Calculations on a recoil event initiated on the aluminum sublattice of AlAs [F-43m] (17.2 eV PKA bonded to 4 As, 144-atom supercell, 0 K, recoil along [1 1 0.17], 28° from the direction to a bonded neighbor, impact parameter 0.5 Å relative to the Al atom 4.0 Å ahead, single trajectory) with PBEsol on r²SCAN geometries (remark: not checked against measurements) yield a maximum potential energy along the trajectory relative to the perfect crystal of 11.40 eV.

Calculations on H2O adsorbed on Ru(10-15) precovered with 1.2 dmbd per nm² (1.69 nm² cell, dmbd: 2,3-dimethylbutadiene) with RPBE//rev-vdW-DF2 (remark: the same calculation in rev-vdW-DF2 missed its lab check on clean surfaces; the clean surface's cell may differ in width) yield a ΔE_ads relative to the clean surface (positive = weaker adsorption) of 0.07 eV.

Calculations on a Zn atom (bonded to 4 O; 2.86 Å from the defect) at interstitial H (charge -1; as H on metal; nearest metals Zn at 1.8 Å, Zn at 1.8 Å, Zn at 2.6 Å, Zn at 2.8 Å and Zn at 2.8 Å) in amorphous GaZnO_x (Ga/Zn = 1/5) with DFT (r2SCAN) (remark: not checked against measurements; a learned potential made the glass; usually not the lowest form at this charge; without the cell's charged background, about 0.2 eV higher per unit of positive charge; with the core hole its sign may differ) yield an initial-state Zn 1s core-level shift (CLS) from the mean Zn binding energy in the defect-free film of -0.34 eV and a Zn 1s BE shift (initial state only, same atom, defective minus pristine) of -0.06 eV.

With transition-state theory on r²SCAN+rVV10, we obtain for the reaction NH* → N* + H* (decomposition of an adsorbed fragment; the group's H moves to a surface Ge atom that is bonded to its site) bridging neighbouring atoms of two dimers in one row (Ge and Ge) on Ge(001)-(2×1) with no spectator adsorbates around the reaction site (cell cross-section 2.56 nm² parallel to the surface) (remark: this method missed its lab check on barriers; the surface rearranged as it relaxed) a log k (base 10, s⁻¹), 300 °C of -6.1, a log k (base 10, s⁻¹), 400 °C of -3.2 and a log k (base 10, s⁻¹), 500 °C of -1.1.

Calculations on the elementary step CHCCHCHCC* + O* → CCCHCHCC* + OH* on Rh(100) with rev-vdW-DF2 (remark: not checked against measurements) yield a reaction energy E_rxn, non-interacting separate adsorbates of 0.08 eV.

With r²SCAN molecular dynamics, we obtain for a recoil event initiated on the boron sublattice of BN (hexagonal BN structure, atom with 3 N neighbours, 192 atoms at 0 K, lattice from r2SCAN+rVV10, recoil direction [-0.46 -0.54 1 -0.4] (46° from a bond), passing 1.0 Å from the N atom 1.0 Å along the path, one run with a 24.8 eV recoil) a time of maximum E_pot of 27.4 fs, a recoil atom displacement at peak potential energy of 3.19 Å, a closest approach between any two boron atoms in the cell of 1.43 Å, a closest approach between any boron atom and any nitrogen atom in the cell of 1.14 Å and a closest approach between any two nitrogen atoms in the cell of 2.23 Å.

Calculations on an As vacancy in the interfacial region between Al2O3 and the In-terminated InAs(001) substrate (2.0 Å deep in InAs, from interface 1 at its cation-terminated top (001) face bordering Al2O3) with TASK (remark: one site in one model; one charge is only metastable; includes a wider rearrangement of the stack; the same calculation in HSE06 missed its lab check) yield an E(-2/-3) − EV, with EV of InAs of 1.14 eV.

With RPBE//r²SCAN+rVV10, we obtain for initially bare Cu2O(111), after replacing 4.8 O per nm² by 2 Cl each (1.24 nm² cell) (remark: a rebuilt layer, which a real surface needn't reach) a change in vacuum level on surface modification, aligned to the potential in the slab interior of 0.72 eV.

Calculations on Ta substituting for Hf next to the H interstitial in o-HfO2 [Pca21] (charge -1, spin 1/2, about C1 symmetry, nucleus: Hf with 7 O at 2.06 to 2.25 Å, 3.67 Å from the atom with the most spin) with r²SCAN on HSE06 geometries (remark: the electron may be partly the host's own) yield an integrated spin magnetization in the atom's Voronoi volume of 0.003 electrons.

Calculations on F on O's site next to Y on La's site in hexagonal La2O3 [P-3m1] (charge +1, on the O site with 6 La at 2.73 Å, atom: F with 5 La at 2.76 to 2.85 Å, 1 Y at 2.86 Å and 6 O at 3.01 to 3.12 Å, part of the defect) with DFT (r2SCAN) yield a QTAIM atomic charge of F in the ground state of -0.86 e.

With LAK on r²SCAN geometries, we obtain for a Zn atom (bonded to 4 O; 3.45 Å from the defect) at an O vacancy with one H 2.7 Å away (charge -1; as H on metal; the missing O was bonded to 1 In and 3 Zn; the metals nearest to the vacant site are Zn at 1.6 Å, Zn at 1.8 Å, In at 2.0 Å, Zn at 2.2 Å and Zn at 3.1 Å) in amorphous mixed oxide of indium, gallium and zinc in the atomic proportions 5:1:6 (remark: such values missed their lab check; a learned potential made the glass; it may ionize in a larger cell; metals trap two of the electrons, and in HSE06 such forms are almost never as stable as charge +1; the sign means little, as η is near 1) a zinc-67 quadrupolar coupling C_Q of -12.2 MHz.

Calculations on interstitial Li near the interface of SiO2 on Si3N4 (3.2 Å into the amorphous SiO2 from interface 2, bonded to 3 O at charge +1, Fermi level at the VBM of amorphous Si3N4, against bcc Li) with hybrid DFT (HSE06) (remark: one site in one model; a hybrid's energy for a metal is a doubtful reference; not checked against measurements) yield an E_form(q = +1) of -3.38 eV.

Calculations on AlSb (F-43m) with O on 3.12% of the Sb sites (5.4×10²⁰ cm⁻³) (periodic array of neutral dopants, at the undoped r2SCAN+rVV10 lattice, site symmetry 3m, no spin-orbit coupling) with TASK on r²SCAN geometries (remark: not checked against measurements) yield an O-projected weight of the conduction-band edge of 0.4 % and an Ec(minority spin) − Ec(majority spin) of 0.047 eV.

With LC-ωPBE-D3(BJ)/SMD//B3LYP-D4, we obtain for Si–N bond cleavage in the silicon nitride cluster model Si(NH2)2(OH)-N(SiH3)2 by HF with H3PO4 in aqueous solution (extra explicit H2O: 3, etchant: 1 mol/L, preassociated, mechanism: associative) (remark: this method missed its lab check; in ωB97M-V/SMD it lies below a neighboring minimum, so is no barrier from that side) a first transition-state free energy referenced to the reactants at infinite separation (silicon–oxygen bond formation, 25 °C) of -4.0 kJ mol⁻¹.

With DFT (r2SCAN), we obtain for a Zn atom (bonded to 4 O; 3.74 Å from the defect) at interstitial H (charge -1; as H on metal; nearest metals Zn at 1.6 Å, In at 1.9 Å, Zn at 2.7 Å, Zn at 3.0 Å and Zn at 3.1 Å) in amorphous In-Zn oxide (In:Zn = 1:3) (remark: such values missed their lab check; a learned potential made the glass; usually not the lowest form at this charge) a zinc-67 quadrupolar coupling C_Q of -30.2 MHz and an asymmetry parameter of the nuclear quadrupole interaction of 0.76.

With harmonic transition-state theory on optB88-vdW//rev-vdW-DF2, we obtain for the dissociation of adsorbed SiI3N(CH3)2 to adsorbed N(CH3)2 and SiI3 on Sc/Si-terminated ScSi(010) (c < a < b setting) (remark: the same calculation in rev-vdW-DF2 missed its lab check on barriers; it probably has a faster way to split; only an estimate, as no saddle converged; a reactant or product has no intact minimum) a base-10 logarithm of the per-site reverse rate constant in s⁻¹ at 300 °C and unit coverages of -9.9.

With RPBE//r²SCAN+rVV10, we obtain for the reaction NH3(g) + CH3* → NH2* + CH4(g) (exchange with a surface group; the molecule's H atom bonds to the surface group's C atom, and the rest of the molecule stays on the surface) at a surface Ga atom on −3.0% in-plane-strained GaN(0001) surface covered with H apart from the reacting site (θ(H) = 3/4, H adsorbed on a neighbouring Ga atom, in-plane cell area 0.99 nm²) (remark: not checked against measurements) a surface reaction barrier from the adsorbed reactant, E_act of 1.48 eV, an apparent activation energy (TS relative to the separated reactants) of 0.37 eV and a reverse barrier from the adsorbed products of 0.36 eV.

With DFT (r2SCAN), we obtain for interstitial fluorine at the (103)/[010] symmetric tilt boundary in MoSi2 (C11b structure) (energetically preferred interstitial position, 0.99 nm² of boundary area per solute atom) (remark: not checked against measurements) an E_segr vs interstitial solute in bulk MoSi2 (<0 = bound) of -1.45 eV.

Calculations on the hydrolysis of the Ge-Ge bond in Ge(GeH3)(OH)F-GeH3 (a cluster model of germanium) in aqueous solution (+3 explicit H2O, pure H2O, associative) with r²SCAN-D4/SMD//B3LYP-D4 (remark: this method missed its lab check) yield a reactant-complex free energy at 25 °C, referenced to the free reactants of 10.8 kJ mol⁻¹, a G_rel of the 1st intermediate (adduct, T = 25 °C, referenced to separated reactants) of 56.9 kJ mol⁻¹, a relative Gibbs energy of TS2 (Ge-Ge cleavage, 25 °C, separated reactants = 0) of 127.0 kJ mol⁻¹, a relative Gibbs energy ΔG of INT2 (bond cleaved, incoming group bound to the central atom, 25 °C, separated reactants as zero) of 121.0 kJ mol⁻¹ and a ΔG of the product complex vs. separated reactants (25 °C) of 9.2 kJ mol⁻¹.

Calculations on the band of the rock of CH3 bonded to Si (the 3rd highest in wavenumber of 4 such; one mode per cell) at the reacting site after the step N-H* + SiMe3(NMe2) → N-SiMe3* + HNMe2 on amorphous Si3N4 with 4.3 NH2 and 4.3 NH per nm² (1.2 nm² cell) with rev-vdW-DF2 (remark: such values missed their lab check in r2SCAN+rVV10; one small patch, and a learned potential made the glass; the product may have lower forms) yield a harm. freq. of 741 cm⁻¹.

With DFT (r2SCAN), we obtain for a Re(10-11) slab [P63/mmc] (slab t = 16.8 Å, (1×1) relaxed, layer spacing at cut d = 1.75 Å, Re site 2.05 Å below top atom) (remark: in r2SCAN the structure is unstable, or nearly so, even before it's strained) a vertical shift from the bulk lattice site (positive towards the vacuum) of -0.01 Å, a magnitude of the lateral shift from the unrelaxed bulk position of 0.01 Å, a net Bader charge of 0.06 e and a minimum Re-Re distance of 2.676 Å.

Calculations on aluminum atom replacing molybdenum next to a missing sulfur atom in a free-standing 2H-MoS2 monolayer with dielectric-dependent range-separated hybrid r²SCAN (remark: a charge is only barely stable) yield a largest stable q (signed) of 1 e and a lowest stable charge state of -2 e.

With r²SCAN+rVV10, we obtain for the band of the Ti-O stretch of OH bonded to two Sr and Ti (mixed with the symmetric Sr-O stretch of OH bonded to two Sr and Ti; skeletal bend at OH bonded to two Sr and Ti; 3 modes per cell) on hydroxylated tetragonal SrTiO3(001), SrO-ended, with 3.3 OH that bridge two Sr and 3.3 lattice OH per nm² (cell covering 1.2 square nanometres) (remark: such values missed their lab check in r2SCAN+rVV10; the real surface's full reconstruction is left out; less sure, as it couples to atoms that were held) an intensity-weighted harmonic frequency ΣI_iω_i/ΣI_i of 471 cm⁻¹ and a harmonic wavenumber ν̃ of the deuterated analogue (D instead of H) of 456 cm⁻¹.

Calculations on the reaction SiH3Cl* → SiH3* + Cl* on Si-terminated tetragonal WSi2(112) precovered with 8.0 Cl per nm² (1.24 nm² cell) with harmonic transition-state theory on r²SCAN+rVV10//rev-vdW-DF2 (remark: the same calculation in rev-vdW-DF2 missed its lab check on clean surfaces' barriers; the surface itself rearranges; the layer has a lower arrangement that the search missed; may include a further rebuilding of the surface) yield a log10(k1/s⁻¹), forward step, T = 200 °C of -12.9, a log10(k1/s⁻¹), forward step, T = 300 °C of -8.7 and a log10(k1/s⁻¹), forward step, T = 400 °C of -5.7.

With DFT (r2SCAN), we obtain for Cu at the coincidence interface of Mo(110) with Si-terminated 3C-SiC(111) (substituting for Mo 1.0 Å from the interface plane, one solute atom per 0.84 nm², matched at 6:5 surface cells, rotated by 19.5°, SiC strained by 2.3% and 0.2%) (remark: not checked against measurements; an idealized interface, with no sites tried inside the SiC) an E_seg relative to a substitutional site in bulk Mo (negative if bound) of -0.42 eV.

With DFT-PBEsol, we obtain for a Sb adatom on Hf(0001) a distance to the closest Hf atom at the transition state for the easiest surface hop of 2.81 Å, a hTS of the easiest hop (zero at the clean surface's outermost atom) of 2.14 Å and an absolute Hirshfeld spin moment of the adatom at the saddle point of the easiest hop of 0.00 μB.

Calculations on parallel-stacked bilayer GaS in the AbbA BccB configuration (ε_biaxial = +4%, registry given bottom first, anions in caps) with DFT (LDA) (remark: not checked against measurements) yield a VBM energy with the top-side vacuum level set to zero of -5.873 eV and a conduction band minimum relative to the top vacuum level of -4.554 eV.

With transition-state theory on HSE06-D3(BJ)//r²SCAN+rVV10 with a CCSD(T) cluster correction, we obtain for the etch step OH(g) → OH (on the site's own Si and its neighbour Si), with the surface's Si-Si parted (the first reaction of OH• near the Si-Si back bond of (*Si)(*SiH)2Si(OH)) on Si(110) with one H on each top Si atom (simulation cell with a 1.25 nm² cross-section parallel to the surface) (remark: this method missed its lab check on barriers; a barrierless path may exist; a lower path may exist; another bond may react more easily; semilocal DFT tends to lower or remove radicals' barriers) a log10(k/s⁻¹) from the start of the reaction path at 25 °C of 10.1, a log10(k/s⁻¹) from the start of the reaction path at 250 °C of 11.2 and a log10(k/s⁻¹) from the start of the reaction path at 600 °C of 11.8.

Calculations on a C atom (bonded to N and 3 C; one of 2 alike) of intact adsorbed W(NtBu)2(NMe2)2 on bare Ir(111) (coverage 0.63 per nm²) with r²SCAN on r²SCAN+rVV10 geometries (remark: a charge-transfer final state, so the main line may lie higher) yield a Bader atomic charge q(C) in the core-hole final state, hole charge counted of -0.64 e and a screening electrons gained by the adsorbate with the core hole (Bader count, which overstates charge transfer) of 0.65.

With optB88-vdW on rev-vdW-DF2 geometries, we obtain for an ordered monolayer of the carboxylic acid C11H5F17O2 (R-COOH → RCOO* + H*, R = 1H,1H,2H,2H-perfluorodecyl, H* on a surface anion) on clean wurtzite ZnO(10-10) slab (1.99 molecules/nm², 1 per cell) (remark: not checked against measurements) a SAM formation energy per molecule vs the unfunctionalized surface and gas-phase precursor (negative if exothermic) of -3.59 eV.

Calculations on C substituting for O next to Zn substituting for Al in corundum (Al2O3) (charge +2, C1 symmetry, local vibrational mode: the highest of 2) with PBEsol at r²SCAN's lattice (remark: its lab check passed, but had no case like this) yield a harm. freq. of 1016 cm⁻¹.

Calculations on an In atom (bonded to 6 O; 3.86 Å from the defect) at an O vacancy with one H 2.3 Å away (charge -1; as H on metal; the missing O was bonded to 3 In; the metals nearest to the vacant site are In at 1.3 Å, In at 2.0 Å, In at 2.5 Å, In at 3.7 Å and In at 3.8 Å) in amorphous In-Ga oxide (In:Ga = 3:1) with DFT (r2SCAN) (remark: not checked against measurements; a learned potential made the glass; the structure isn't a minimum in HSE06; it may ionize in a larger cell; metals trap two of the electrons, and in HSE06 such forms are almost never as stable as charge +1; without the cell's charged background, about 0.2 eV higher per unit of positive charge; with the core hole its sign may differ) yield an initial-state In 1s core-level shift (CLS) from the mean In binding energy in the defect-free film of -0.59 eV and an In 1s BE shift (initial state only, same atom, defective minus pristine) of -0.06 eV.